| compound | symmetry | system | theory | result |
|---|---|---|---|---|
| AlBN₂ | P4̄m2, no. 115 | Pb atom occupying an Al lattice site, 1 in every 8 substituted | DFT (LDA) | net magnetic moment of the simulation cell (spin only) 0.999 μB; maximum spin magnetic moment on a single atom 0.132 μB |
| ordered PtGe₀.₂₅Si₀.₇₅ | Pm, no. 6 | - | DFT-PBE | formation energy per atom -0.61 eV per atom |
| ordered Al₀.₇₅In₀.₂₅As | P4̄3m, no. 215 | Si atom occupying an As lattice site, 1 in every 16 substituted | DFT-PBE | calculated largest energy gap near the Fermi level 1.071 eV; calculated electronic gap between occupied and empty levels 0.000 eV |
| BiSbSe₃ | Pnma, no. 62 | (100) facet, slab thickness = 11.6 Å | DFT (r2SCAN) | valence band maximum below the vacuum level 5.53 eV |